Calculated properties

Compound & Space group & System & Method & Remark & Result \\
\hline
CsKPb2As2 & P3m1 & - & GGA-PBEsol & - & formation energy per atom -0.32 eV per atom \\
ZrSnS2Se2 & - & sheet, +1% biaxial strain in its plane & DFT-LDA & doubtful & work function Φ 6.42 eV \\